Calculated properties

We ran r²SCAN+U+rVV10 on NaMnI4 (C2/m) and found that its magnetic moment at the Mn site is 4.36 μ_B.
We ran r²SCAN on Zr3CoAl3Ge2 (P-62m) and found that its magnetic moment at the Zr site is 0.08 μ_B and its magnetic moment at the Co site is 1.02 μ_B.
We ran r²SCAN+U on CuMnAm2O6 (P2_1/c) and found that its magnetic moment at the Cu site is -0.59 μ_B, its magnetic moment at the Mn site is 2.90 μ_B and its magnetic moment at the Am site is 5.29 μ_B.
When Rb2Pu(BO3)2 (R-3m) is calculated with r²SCAN+U, the magnetic moment at the Pu site is 3.58 μ_B.
When Mg30CoVO32 (P4/mmm) is calculated with r²SCAN+U, the magnetic moment at the Co site is 2.61 μ_B and the magnetic moment at the V site is -2.23 μ_B.
We ran r²SCAN+U+rVV10 on KZnCrCl6 (P-31c) and found that its magnetic moment at the Cr site is 2.74 μ_B.
We ran r²SCAN on MoMnRhGe (F-43m) and found that its magnetic moment at the Mo site is -1.07 μ_B, its magnetic moment at the Mn site is 3.28 μ_B and its magnetic moment at the Rh site is 0.11 μ_B.
We ran r²SCAN+rVV10 on AgPbPuSe3 (P21/m) and found that its magnetic moment at the Pu site is 4.81 μ_B.
We ran r²SCAN+U on Rb2PuF7 (C2/c) and found that its magnetic moment at the Pu site is 2.74 μ_B.
When NiPdAg (P4/nmm) is calculated with r²SCAN, the magnetic moment at the Ni site is 0.89 μ_B and the magnetic moment at the Pd site is 0.16 μ_B.
When Ba4Sr3Zn (P4/mmm) is calculated with r²SCAN, the magnetic moment at the Zn site is 0.13 μ_B.
We ran r²SCAN on VNiPd14 (P4/mmm) and found that its magnetic moment at the V site is -1.60 μ_B and its magnetic moment at the Ni site is 1.09 μ_B.
We ran r²SCAN on Sc3Zr3RuBi2 (P-62m) and found that its magnetic moment at the Sc site is 0.17 μ_B, its magnetic moment at the Zr site is 0.12 μ_B and its magnetic moment at the Ru site is 0.14 μ_B.
We ran r²SCAN on MnFe3Pt12 (P4/mmm) and found that its magnetic moment at the Mn site is -4.11 μ_B.
When YScC (C2/m) is calculated with r²SCAN+rVV10, the magnetic moment at the Sc site is 0.04 μ_B.
We ran r²SCAN on YScNpO6 (P-31c) and found that its magnetic moment at the Np site is 1.01 μ_B and its magnetic moment at the O site is -0.04 μ_B.
We ran r²SCAN on KCuRuF6 (C2) and found that its magnetic moment at the Cu site is 0.64 μ_B and its magnetic moment at the Ru site is 0.74 μ_B.
We ran r²SCAN on MnCr2HfS6 (R3) and found that its magnetic moment at the Mn site is -4.18 μ_B and its magnetic moment at the Hf site is -0.04 μ_B.
When Y2NpPuO8 (Pmmm) is calculated with r²SCAN, the magnetic moment at the Np site is 1.32 μ_B and the magnetic moment at the Pu site is 3.53 μ_B.
When LaCo2GeP (I4mm) is calculated with r²SCAN, the magnetic moment at the Co site is 0.91 μ_B.
When ScPaV2O8 (I-4) is calculated with r²SCAN, the magnetic moment at the Pa site is 0.11 μ_B.
When Ba5Zn2In (I4/mcm) is calculated with r²SCAN, the magnetic moment at the In site is -0.10 μ_B.
When KTiS2 (R3m) is calculated with r²SCAN, the magnetic moment at the Ti site is 0.78 μ_B.
When ScTa3Fe8 (R3m) is calculated with r²SCAN, the magnetic moment at the Sc site is -0.45 μ_B.
We ran r²SCAN+rVV10 on C17H14ClCuN5O2 (P-1) and found that its magnetic moment at the Cu site is 0.64 μ_B and its magnetic moment at the Cl site is 0.09 μ_B.
We ran r²SCAN+U on Tl3Pu2Br8 (C2/m) and found that its magnetic moment at the Pu site is 5.19 μ_B.
When V2CrCo (P4/mmm) is calculated with r²SCAN, the magnetic moment at the V site is 0.67 μ_B, the magnetic moment at the Cr site is -1.26 μ_B and the magnetic moment at the Co site is 1.20 μ_B.
When Ni2FePaO6 (R3) is calculated with r²SCAN+U, the magnetic moment at the Fe site is 3.99 μ_B and the magnetic moment at the Pa site is 0.06 μ_B.
When NiRh4 (R-3m) is calculated with r²SCAN, the magnetic moment at the Ni site is 0.90 μ_B.
We ran r²SCAN on FeInZrS3 (Cmcm) and found that its magnetic moment at the Fe site is 2.89 μ_B.
When VIr2Zn (P4/mmm) is calculated with r²SCAN, the magnetic moment at the V site is 0.61 μ_B and the magnetic moment at the Ir site is -0.03 μ_B.
When Mn2Pd4GaSb (R-3m) is calculated with r²SCAN, the magnetic moment at the Mn site is 4.13 μ_B and the magnetic moment at the Sb site is -0.04 μ_B.